O GB diffusion in bcc Ta (along the Σ3(112)[1-10] STGB) | r2SCAN meta-GGA (remark: this method missed its lab check) | energy of the segregated solute minus that at its most stable site in bulk Ta: -0.32 eV